Computed values

* HfZr2N3 (#187), neutral interstitial nitrogen (N_i), 48-atom supercell: r²SCAN density of states within about 0.4 eV of the Fermi level 0.236 states/eV per atom